According to r²SCAN on HSE06 geometries, O on N's site next to a vacancy of B in BN [F-43m] (charge +1, spin 3/2, about C3v symmetry, nucleus: N with 3 B at 1.53 Å, with the most spin, mean of 3 alike) (remark: a state with opposed spins is lower; not HSE06's ground state) has a quadrupole coupling eQVzz/h of ¹⁴N of 2.94 MHz and a net spin on the atom (in its Voronoi cell) of 0.708 electrons.
According to r2SCAN meta-GGA, a Ga atom (bonded to 4 O; 3.53 Å from the defect) at an O vacancy (charge 0; the missing O was bonded to 2 In and 2 Ga; nearest metals Ga at 1.7 Å, Ga at 1.8 Å, In at 2.0 Å, In at 2.4 Å and In at 3.5 Å) in amorphous In-Ga-Zn oxide (In:Ga:Zn = 3:2:1) (remark: not checked against measurements; a learned potential made the glass; includes a lasting rearrangement of the glass; with the core hole its sign may differ) has an initial-state Ga 1s binding-energy shift (relative to its element's mean in the defect-free film) of 0.35 eV and an initial-state Ga 1s binding-energy shift (relative to the same atom without the defect) of 0.13 eV.